DFT results

| compound | symmetry | system | method | remark | result |
|---|---|---|---|---|---|
| HfO2 | Pca21 | interstitial O, net spin 0 μB at charge 0 and 1 μB at charge -1 | HISS | one charge is never the lowest (negative U); this method missed its lab check | (-/0) defect level above the top of the valence band 3.57 eV; (-/0) defect level below the bottom of the conduction band 3.40 eV |
| corundum (aluminum(III) oxide) | - | chlorine–gallium complex (Cl_{O}–Ga_{Al}), most stable configuration of each charge state | DD-r2SCAN | not checked against measurements | (-/+) defect level above the top of the valence band 8.10 eV; pressure coefficient of ε(+1/-1) − EV 33 meV/GPa; pressure coefficient of EC − ε(+1/-1) 17 meV/GPa |